{"formula": "AlN(10-10), with one NH2 on each top Al and one H on each top N", "case": "band of the Al-N stretch of NH2 bonded to Al (the higher in wavenumber of 2 such; one mode per cell) at the reacting site before the step N-H* + HfCl4 → N-HfCl3* + HCl, 0.9 nm² cell", "xc": "HSE06-D3(BJ)", "remark": "not checked against measurements; this method's intensities are noisy here, and weak ones by twofold or more; less sure, as it couples to atoms that were held", "surface-normal component of the infrared intensity per cell [km/mol]": 120}
{"formula": "α-cristobalite SiO2(101) with 4.9 single silanols per nm²", "case": "O atom (in a molecule with no bond to the surface; bonded to C and Si; accepting an H bond from O; one of 2 alike) of intact adsorbed SiHMe(OEt)2, coverage 0.61 per nm²", "xc": "PBEsol ΔSCF on r²SCAN+rVV10 geometries", "remark": "its lab check passed, but had no case like this", "O 1s binding energy (referenced to the vacuum level of the adsorbate-free surface, calibrated to one measured line) [eV]": 538.26, "E_B(O 1s) − E_B(substrate O 1s) [eV]": 0.32}
{"formula": "(0001)-oriented α-Al2O3 with its surface hydroxylated to 15.3 bridging OH per nm²", "case": "Ni atom (in C5H5Ni; bonded to 5 C, and to 3 O of the surface) of the adsorbed product of the step O-H* + NiCp2 → O-Ni(C5H5)* + CpH, adsorbed at an areal density of 0.73/nm²", "xc": "r²SCAN ΔSCF on r²SCAN+rVV10 geometries", "remark": "not checked against measurements; the product may have lower forms; about the mean of a spin-split line; functionals disagree widely; less sure for a transition metal in a compound", "Ni 2p3/2 core-level shift with respect to Ni bound to 4 C atoms in gaseous Ni(CO)4 [eV]": -3.75, "Ni 2p3/2 XPS shift due to initial-state effects, relative to Ni with 4 bonded C neighbors in Ni(CO)4 vapor [eV]": -3.12, "final-state contribution to the Ni 2p3/2 core-level shift relative to Ni bonded to 4 C in gas-phase Ni(CO)4 [eV]": -0.63}
{"formula": "bare Si(111), with adatoms and rest atoms (2×2)", "case": "O atom (bonded to H and C) of intact adsorbed acetic acid, adsorbed at an areal density of 0.65/nm²", "xc": "r²SCAN on r²SCAN+rVV10 geometries", "remark": "the real surface's full reconstruction is left out; at best metastable, as a reacted form is lower; a bond of the surface opens", "net Bader charge of the oxygen atom in the ground state [e]": -1.21, "Bader charge of O with the core hole (hole charge included) [e]": -0.77, "adsorbate's uptake of Bader electrons in response to core ionisation (overstates the charge transfer)": 0.27}
{"formula": "SiH2I(ads) on CoSi(100) (Co/Si-terminated, precovered with Cp at 1.9 × 10¹⁴ cm⁻²)", "case": "surface cell area 1.56 nm²", "xc": "rev-vdW-DF2", "remark": "this method missed its lab check on clean surfaces; the clean surface's cell may differ in width", "coverage-induced change in adsorption energy from the clean surface (positive if weaker) [eV]": 0.11}
{"formula": "pristine β-Ga2O3(010)", "case": "surface O atom (bonded to 2 Ga, and to Al of the adsorbate; 0.4 Å above the adsorbate-free surface's top heavy atom) beside reacted AlMe3 (split into C2H6Al (on Ga and O) and CH3 (on Ga)), adsorbed at an areal density of 0.73/nm²", "xc": "HSE06 ΔSCF on r²SCAN+rVV10 geometries", "remark": "its lab check passed, but had no case like this; the surface is metastable, as it has a lower form; other products may be lower", "O 1s binding energy (referenced to the vacuum level of the adsorbate-free surface, calibrated to one measured line) [eV]": 537.75, "E_B(O 1s) − E_B(substrate O 1s) [eV]": 1.46}
{"formula": "reaction Si2H6* → 2 SiH3* on Ru(10-15) precovered with 2.4 Me-amd per nm²", "case": "1.69 nm² cell, Me-amd: N,N'-dimethylacetamidinate", "xc": "rev-vdW-DF2", "remark": "this method missed its lab check on clean surfaces' barriers; an adsorbed state may be short-lived; the barrier may be far too high, as the path may not begin at the reactant's lowest pose; only an estimate, as no saddle converged", "reverse activation barrier from the separately adsorbed products [eV]": 1.24}
{"formula": "monoclinic HfO2(-111), bare before 1.5 nm⁻² of HF was added", "case": "recoil ejection of F from the surface, 1.31 nm² slab at 0 K, F launched along the outward normal from 0.07 Å below the top atom, 1 bond to substrate Hf", "xc": "r²SCAN molecular dynamics", "remark": "not checked against measurements; it probably comes clear as an ion, and the cost of making it neutral is counted", "est. post-escape outward K.E. of F (recoil energy 8.014 eV) [eV]": 0.18}